crystal & system & functional & remark & initial-state O 1s binding energy relative to the average for oxygen in the defect-free film [eV] & initial-state O 1s core-level binding energy shift relative to the same atom in the defect-free structure [eV] \\
\hline
InGaZnO$_{4}$ (amorphous) & O atom (bonded to 2 In and 1 Ga; 3.93 Å from the defect) at an O vacancy (charge +2; the missing O was bonded to 1 Ga and 2 Zn; nearest metals Zn at 1.9 Å, Ga at 2.1 Å, Zn at 2.6 Å, Zn at 2.8 Å and Zn at 3.3 Å) & r2SCAN meta-GGA & not checked against measurements; a learned potential made the glass; without the cell's charged background, about 0.2 eV higher per unit of positive charge; with the core hole its sign may differ & -0.26 & 0.13 \\